formula, symmetry, case, method, remark, result
ordered Sc0.125Al0.875N, No. 8, "interstitial Mo atom, ordered alloy", G0W0 from r2SCAN + r2SCAN relaxation energies, a lower state may be missing; less sure for a partly filled d or f shell; an unsure finite-size correction; a charge may not be stable; the host's gap may be too narrow; not converged with the cell's size; not checked against measurements, (+5/+4) thermodynamic transition level above the valence band edge 0.93 eV
cubic BAs, -, "vacancy on the B sublattice, minimum-energy configuration at every charge state", r2SCAN, the spin is unsure; not checked against measurements, "(-1/-2) thermodynamic transition level above the valence band edge 0.90 eV; pressure dependence of the (-1/-2) level above EV, d(ET − EV)/dP -1 meV/GPa; pressure coefficient of EC − ε(-1/-2) -6 meV/GPa"
BN, No. 216, interstitial Ru atom, DD-RSH-CAM, a lower state may be missing; not converged with the cell's size; less sure for a partly filled d or f shell; a charge may not be stable; this method missed its lab check, (+1/0) thermodynamic transition level above the valence band edge 4.15 eV; (+1/0) thermodynamic transition level below the conduction band edge 2.39 eV
ZrO2, Pca21, "Si on O's site, on the 4a site with 3 Zr + 1 O neighbours at a mean 2.23 Å", G0W0 from r2SCAN + r2SCAN relaxation energies, the host's gap may be too narrow; not converged with the cell's size; not checked against measurements, (+4/+2) thermodynamic transition level above the valence band edge 3.46 eV; (0/-2) thermodynamic transition level above the valence band edge 4.55 eV
2H-WSe2, -, Ge replacing W, DD-RSH-CAM, a lower state may be missing, (+1/0) thermodynamic transition level above the valence band edge 0.18 eV; (+1/0) thermodynamic transition level below the conduction band edge 1.33 eV; (0/-1) thermodynamic transition level above the valence band edge 0.44 eV; (0/-1) thermodynamic transition level below the conduction band edge 1.07 eV
α-quartz SiO2, P3221, "F on O's site next to a vacancy of Si, in its lowest form at each charge", HSE06, not checked against measurements, "(+1/0) thermodynamic transition level above the valence band edge 2.66 eV; pressure dependence of the (+1/0) level above EV, d(ET − EV)/dP 75 meV/GPa; pressure coefficient of EC − ε(+1/0) 30 meV/GPa"
ordered Hf0.5Zr0.5O2, No. 7, "vacancy on the Zr sublattice, alloy with ordered site occupancies, energetically preferred defect structure taken separately for each charge", r2SCAN, not checked against measurements, "(-2/-4) thermodynamic transition level above the valence band edge 1.09 eV; pressure dependence of the (-2/-4) level above EV, d(ET − EV)/dP 14 meV/GPa; pressure coefficient of EC − ε(-2/-4) -1 meV/GPa"
single bismuth atom adsorbed on a suspended GaSe monolayer, -, -, r2SCAN+rVV10, such values missed their lab check, (0/-1) thermodynamic transition level above the valence band edge 2.84 eV; (0/-1) thermodynamic transition level below the conduction band edge -0.25 eV; ε(0/-1) vs. vacuum -3.24 eV